Calculations on Ru4LuYGe2Si2 (Amm2) with r²SCAN yield a mean bond length at the Lu site for 18-fold coordination of 3.239 Å.